LaMg3 [Fm-3m] by DFT-PBEsol -> lattice constant a 7.430 Å [measured: a = 7.49 Å (DO3)]
half-Heusler HfRuSb by DFT-PBEsol -> lattice constant a 6.247 Å
a (001) superlattice of rock-salt MgO and BeO, 1 and 1 cation planes in turn, stress-free, space group P21, pseudocubic axes a ≤ b by DFT-PBEsol (remark: not checked against measurements; the rock-salt cell is probably only metastable) -> lattice constant a 4.231 Å, lattice constant b 4.264 Å, lattice constant c 4.071 Å, volume per formula unit 18.35 Å³, largest deviation of a cell angle from 90° 2.3 degrees
perovskite BaTiO3 with 6 Hf for Ti in 8 formula units, one quasi-random cell, stress-free, space group P4mm, pseudocubic axes a ≤ b ≤ c by DFT-PBEsol (remark: not checked against measurements; its symmetry isn't settled) -> lattice constant a 4.108 Å, lattice constant b 4.108 Å, lattice constant c 4.149 Å, volume per formula unit 70.01 Å³, mean bond angle at the anions that join octahedra 177.8 degrees
rock salt Al0.75Sc0.25N with La on 2.08% of the cation sites, stress-free, one quasi-random Al35Sc12LaN48 cell by DFT-r2SCAN (remark: not checked against measurements) -> lattice constant a 4.215 Å
Al₀.₇₅Sc₀.₂₅N:Be (rock salt, 18.8 cation% Be, 6.25% of N sites vacant for charge compensation), stress-free, one quasi-random Al27Sc12Be9N45 cell by DFT (LDA) (remark: not checked against measurements) -> lattice constant a 4.132 Å
polar orthorhombic (Pca21) Hf₀.₂₅Zr₀.₇₅O₂ with Y on 12.5% of the cation sites and compensating vacancies on 3.12% of the O sites, stress-free, one quasi-random Zr21Hf7Y4O62 cell by DFT-PBEsol (remark: not checked against measurements; a more distorted form of the stress-free polar phase is lower) -> lattice constant a 5.244 Å, lattice constant b 5.096 Å, lattice constant c 5.117 Å
polar orthorhombic (Pca21) Hf0.5Zr0.5O2 with S on 3.12% of the anion sites, stress-free, one quasi-random Hf16Zr16O62S2 cell by DFT (LDA) (remark: not checked against measurements) -> lattice constant a 5.227 Å, lattice constant b 5.034 Å, lattice constant c 5.022 Å
sphalerite-type Al₀.₇₅Sc₀.₂₅N with Ca and Zr occupying 4.17% and 4.17% of the cation sublattice, respectively, stress-free, one quasi-random Al32Sc12Zr2Ca2N48 cell by r2SCAN+rVV10 (remark: not checked against measurements) -> lattice constant a 4.550 Å
polar orthorhombic (Pca21) ZrO₂ with In on 3.12% of the cation sites and Ta on 3.12% of the cation sites, stress-free, one quasi-random Zr30InTaO64 cell by DFT-r2SCAN (remark: not checked against measurements) -> lattice constant a 5.286 Å, lattice constant b 5.068 Å, lattice constant c 5.096 Å
(Zn, Ti)-codoped w-AlN with Zn on 8.33% and Ti on 8.33% of cation sites, stress-free, one quasi-random Al40Zn4Ti4N48 cell by DFT-HSE06 (remark: not checked against measurements) -> lattice constant a 3.140 Å, lattice constant c 4.984 Å
Al₀.₆₇Sc₀.₃₃N:P (wurtzite, 8.33% of anion sites substituted), stress-free, one quasi-random Al32Sc16P4N44 cell by DFT-PBEsol (remark: not checked against measurements) -> lattice constant a 3.320 Å, lattice constant c 5.080 Å